DFT results

Interstitial H next to interstitial N in monoclinic HfO2 (P21/c) (net spin 1 μB at charge +3 and 0 μB at charge +2, in a metastable form at charge +2) was studied in r²SCAN (remark: the pair isn't bound at some charges; such energies were too low in their lab check), where its vertical photoluminescence energy for electron capture at charge +3 equals 1.61 eV.